First-principles data

Task: estimate the ωB97M-V/SMD//B3LYP-D4 result for the aqueous cleavage of the Si-O bond of SiH3-OSiH3 (a cluster model of hydrogen silsesquioxane) by F⁻ (3 further explicit waters, etchant at 1 mol/L, associative path) (remark: this method missed its lab check; no saddle was found, so a constrained structure stands in for it).
Answer: G(TS1) − G(separated reactants) for Si–F formation at 25 °C 55.7 kJ mol⁻¹ and ΔG‡(TS2) with respect to the separated reactants for Si–O bond scission at 25 °C 68.2 kJ mol⁻¹

Task: estimate the DLPNO-CCSD(T)/CBS//B3LYP-D4 plus ωB97M-V/SMD solvation result for the aqueous cleavage of the Si-Br bond of Si(SiH3)3-Br (a cluster model of silicon after a halogen's etch) by water (helped by HF) (3 further explicit waters, etchant at 1 mol/L, associative path) (remark: this method missed its lab check; no saddle was found, so a constrained structure stands in for it).
Answer: G(TS1) − G(separated reactants) for Si–O formation at 25 °C 42.9 kJ mol⁻¹